Relaxed structures from a DFT study of a free-standing (110) film of 4 cation layers cut from rutile (P42/mnm) GeO2; 2×1 cell, with 2 NH3 taken up on each face per 36 Å² cell

They can include metastable forms, forms that only their symmetry keeps from distorting, and reference structures, such as a clean host or a free molecule. Many lattices were held, and may come from another functional. Learned potentials proposed many of the starting structures, and made any amorphous part.

A film (16 Ge, 12 H, 4 N and 32 O atoms), relaxed in r2SCAN+rVV10:
64
Lattice="5.7493 0 0 0 6.2284 0 0 0 27.7" pbc="T T F"
H 0.862 6.218 6.978
H 3.737 6.218 6.978
H 2.832 2.261 7.298
H 5.706 2.261 7.298
H 2.831 3.958 7.3
H 5.706 3.958 7.3
O 2.815 6.217 7.286
O 5.69 6.217 7.286
N 2.843 3.108 7.868
N 5.718 3.108 7.868
Ge 2.85 6.222 9.149
Ge 5.724 6.222 9.149
O 1.414 1.216 9.188
O 4.289 1.216 9.188
Ge 1.41 3.108 9.207
Ge 4.285 3.108 9.207
O 1.414 4.999 9.193
O 4.289 4.999 9.193
O 2.85 3.107 10.405
O 5.725 3.107 10.405
O 2.851 6.225 11.069
O 5.726 6.225 11.069
O 1.414 1.9 12.3
O 4.289 1.9 12.3
Ge 2.852 3.11 12.311
Ge 5.727 3.11 12.311
O 1.414 4.32 12.297
O 4.289 4.32 12.297
Ge 1.414 6.225 12.278
Ge 4.289 6.225 12.278
O 2.852 6.223 13.492
O 5.726 6.223 13.492
O 2.852 3.111 14.208
O 5.726 3.111 14.208
O 1.415 1.206 15.401
O 4.289 1.206 15.401
Ge 1.414 3.11 15.422
Ge 4.289 3.11 15.422
O 1.415 5.014 15.402
O 4.289 5.014 15.402
Ge 2.852 6.224 15.39
Ge 5.727 6.224 15.39
O 2.851 3.109 16.632
O 5.726 3.109 16.632
O 2.85 6.225 17.295
O 5.725 6.225 17.295
O 1.415 1.887 18.511
O 4.289 1.887 18.511
O 1.415 4.332 18.509
O 4.29 4.332 18.509
Ge 1.411 6.224 18.493
Ge 4.285 6.224 18.493
Ge 2.85 3.11 18.551
Ge 5.725 3.11 18.551
N 2.844 6.222 19.832
N 5.719 6.222 19.832
H 2.832 0.841 20.403
H 5.707 0.841 20.403
O 2.816 3.112 20.414
O 5.691 3.112 20.414
H 2.832 5.372 20.399
H 5.707 5.372 20.399
H 0.864 3.11 20.722
H 3.738 3.11 20.722

A film (16 Ge, 12 H, 4 N and 32 O atoms), relaxed in r2SCAN+rVV10:
64
Lattice="5.7493 0 0 0 6.2284 0 0 0 28" pbc="T T F"
H 2.398 5.607 7.013
H 0.632 0.418 7.158
H 2.717 1.047 7.21
H 3.976 6.184 7.211
N 2.978 0.088 7.449
H 5.682 2.359 7.479
O 5.684 6.106 7.531
H 5.729 4.026 7.57
N 5.734 3.156 8.105
O 2.867 3.096 8.225
O 1.422 1.201 9.392
O 4.321 1.207 9.446
Ge 1.476 3.116 9.415
Ge 4.261 3.113 9.421
O 1.449 5.022 9.444
Ge 2.878 0.002 9.489
O 4.308 5.02 9.451
Ge 5.747 6.215 9.45
O 0.002 3.114 10.625
O 2.868 3.102 10.692
O 0.003 0.004 11.349
O 2.871 0.014 11.356
Ge 0 3.118 12.538
Ge 1.432 0.003 12.571
Ge 4.316 0.005 12.566
O 1.432 1.904 12.57
O 4.316 1.904 12.567
Ge 2.874 3.116 12.571
O 1.435 4.331 12.564
O 4.313 4.332 12.559
O 2.875 0.002 13.767
O 5.748 0.001 13.772
O 2.874 3.118 14.47
O 5.748 3.12 14.466
Ge 2.874 0.003 15.666
Ge 5.748 0.003 15.667
O 1.437 1.212 15.67
O 4.311 1.212 15.672
Ge 1.434 3.117 15.681
Ge 4.314 3.117 15.682
O 1.437 5.023 15.672
O 4.311 5.022 15.673
O 2.873 3.116 16.894
O 5.748 3.116 16.897
O 2.873 0.002 17.567
O 5.747 0.002 17.567
Ge 1.433 0.001 18.765
Ge 4.308 0.001 18.765
O 1.437 1.893 18.778
O 4.312 1.893 18.778
Ge 2.872 3.116 18.815
Ge 5.747 3.116 18.817
O 1.437 4.339 18.778
O 4.312 4.339 18.778
N 2.866 0.002 20.103
N 5.741 0.002 20.103
H 2.855 0.851 20.671
H 5.729 0.851 20.671
O 2.838 3.116 20.678
O 5.713 3.116 20.68
H 2.855 5.381 20.672
H 5.729 5.382 20.672
H 0.886 3.116 20.987
H 3.76 3.116 20.986

A film (16 Ge, 12 H, 4 N and 32 O atoms), relaxed in r2SCAN+rVV10:
64
Lattice="5.7493 0 0 0 6.2284 0 0 0 28.2" pbc="T T F"
H 3.343 0.629 6.997
H 5.113 5.818 7.148
H 1.766 0.048 7.199
H 3.028 5.188 7.192
N 2.766 6.146 7.434
O 0.062 0.129 7.52
H 0.064 3.868 7.453
H 0.017 2.201 7.55
N 0.013 3.074 8.082
O 2.879 3.135 8.201
Ge 5.748 0.016 9.442
O 1.439 1.212 9.436
O 4.298 1.211 9.429
Ge 1.485 3.119 9.397
Ge 4.271 3.116 9.391
O 1.425 5.024 9.429
O 4.324 5.031 9.375
Ge 2.869 0.001 9.475
O 5.745 3.119 10.601
O 2.878 3.132 10.667
O 2.876 6.217 11.343
O 5.744 6.227 11.34
O 1.434 1.902 12.536
O 4.313 1.902 12.541
Ge 2.874 3.116 12.541
Ge 5.747 3.113 12.506
O 1.431 4.326 12.549
Ge 4.312 0 12.565
O 4.315 4.327 12.55
Ge 1.435 6.228 12.561
O 2.873 0.004 13.764
O 5.749 0.004 13.764
O 2.874 3.108 14.439
O 5.748 3.108 14.439
Ge 1.437 3.112 15.638
Ge 4.31 3.113 15.642
O 1.439 1.211 15.662
O 4.308 1.211 15.667
O 1.441 5.014 15.652
O 4.306 5.014 15.654
Ge 0 6.225 15.662
Ge 2.873 6.227 15.697
O 0.002 3.124 16.86
O 2.87 3.114 16.863
O 0.004 6.207 17.535
O 2.871 6.221 17.602
Ge 5.744 3.11 18.727
O 1.424 1.901 18.772
O 4.315 1.899 18.765
Ge 2.875 3.095 18.76
O 1.45 4.309 18.829
O 4.301 4.316 18.775
Ge 1.397 6.225 18.812
Ge 4.361 6.222 18.806
O 0.006 6.206 20.002
N 2.888 0.037 20.121
H 2.893 0.91 20.653
O 2.938 2.981 20.683
H 2.939 5.471 20.748
N 5.642 3.189 20.769
H 4.641 3.059 21.003
H 0.157 4.145 21.015
H 2.238 3.518 21.056
H 0.467 2.473 21.203
